Simulation summary

- Bi$_4$La$_2$O$_9$ (space group P$\bar{3}$c1, no. 165): DFT-HSE06 calculated band-gap energy 3.05 eV
- C$_2$Cr$_2$V (space group Cmcm, no. 63): DFT-r2SCAN calculated band-gap energy 0.00 eV
- CaNb$_4$Se$_8$ (space group C2/m, no. 12): DFT-HSE06 calculated band-gap energy 0.16 eV
- BrClCu (space group Cmc2$_1$, no. 36): r2SCAN+rVV10 calculated band-gap energy 0.95 eV
- CsSnAsBr₆ (space group P312): DFT-HSE06 calculated band-gap energy 3.01 eV
- MgRhBi2 (space group P-3m1): DFT-r2SCAN calculated band-gap energy 0.00 eV
- BaCs$_2$O$_7$Pu$_2$ (space group I4/mmm, no. 139): r2SCAN+U calculated band-gap energy 1.61 eV
- Ba$_2$InZn$_2$ (space group Immm, no. 71): DFT-r2SCAN calculated band-gap energy 0.00 eV